Simulation summary

Task: estimate the r2SCAN with HSE06 band edges result for a Ce-for-Li substitution (Ce$_\text{Li}$) in Li$_{3}$BO$_{3}$ (space group P2$_{1}$/c, no. 14) (crystallographic site 4e at (0.01, 0.23, 0.48), synthesis conditions most favoring the defect) (remark: further charges may be stable).
Answer: defect formation energy with E$_{F}$ halfway between the VBM and CBM 2.23 eV

Q: What does r2SCAN with HSE06 band edges give for Ga vacancy in CaGa2P2 (space group P63/mmc) (in the growth that favours it most) (remark: further charges may be stable)?
A: The defect formation energy with E$_{F}$ halfway between the VBM and CBM is 1.19 eV.

Q: What does r2SCAN+rVV10 with HSE06 band edges give for Mg(Cu) in AgCuAl2Te4 (space group I-4) (in the growth that favours it most)?
A: The defect formation energy with E$_{F}$ halfway between the VBM and CBM is 0.69 eV.

Q: What does r2SCAN with HSE06 band edges give for a Sb-on-Bi antisite defect (Sb$_\text{Bi}$) in BiAg$_{2}$SbSe$_{4}$ (space group Imma, no. 74) (growth conditions most conducive to defect formation)?
A: The defect formation energy with E$_{F}$ halfway between the VBM and CBM is 0.10 eV.

Task: estimate the r2SCAN with HSE06 band edges result for a Sr interstitial (Sr$_\text{i}$) in Sr$_{7}$GeN$_{6}$ (space group Pbcn, no. 60) (μ$_{i}$ fixed by the host's decomposition phases) (remark: further charges may be stable).
Answer: defect formation energy with E$_{F}$ halfway between the VBM and CBM 1.78 eV

Task: estimate the r2SCAN with HSE06 band edges result for a Cl-for-O substitution (Cl$_\text{O}$) in BaMg$_{3}$C$_{4}$O$_{12}$ (space group R32, no. 155) (crystallographic site 9e at (0.87, 0, 0.5), synthesis conditions most favoring the defect).
Answer: defect formation energy with E$_{F}$ halfway between the VBM and CBM 3.23 eV

Q: What does r2SCAN+rVV10 with HSE06 band edges give for a Bi monovacancy (V$_\text{Bi}$) in ScBiS$_{3}$ (space group P2$_{1}$/m, no. 11) (growth conditions most conducive to defect formation) (remark: further charges may be stable)?
A: The defect formation energy with E$_{F}$ halfway between the VBM and CBM is 1.06 eV.

Q: What does r2SCAN+rVV10 with HSE06 band edges give for a vanadium-for-Na substitution in NaRbS (space group P4/nmm, no. 129) (growth conditions most conducive to defect formation) (remark: further charges may be stable)?
A: The defect formation energy with E$_{F}$ halfway between the VBM and CBM is 0.61 eV.

Q: What does r2SCAN with HSE06 band edges give for Fe on Ga's site in GaPSeS3 (space group P1) (in the growth that favours it most) (remark: further charges may be stable)?
A: The defect formation energy with E$_{F}$ halfway between the VBM and CBM is 0.28 eV.

Q: What does r2SCAN with HSE06 band edges give for a Hg monovacancy (V$_\text{Hg}$) in HgCu$_{2}$SiTeS$_{3}$ (space group Cm, no. 8) (growth conditions most conducive to defect formation) (remark: further charges may be stable)?
A: The defect formation energy with E$_{F}$ halfway between the VBM and CBM is 0.51 eV.

Task: estimate the r2SCAN with HSE06 band edges result for interstitial H (H$_\text{i}$) in AuCuSe$_{4}$ (space group P2$_{1}$/m, no. 11) (growth conditions most conducive to defect formation).
Answer: defect formation energy with E$_{F}$ halfway between the VBM and CBM 1.07 eV

Task: estimate the r2SCAN with HSE06 band edges result for a B-on-S antisite defect (B$_\text{S}$) in CaB$_{4}$S$_{7}$ (space group Pmn2$_{1}$, no. 31) (Wyckoff position 4b at (0.24, 0.84, 0.51), most favourable chemical potential limit for the defect) (remark: further charges may be stable).
Answer: defect formation energy with E$_{F}$ halfway between the VBM and CBM 2.16 eV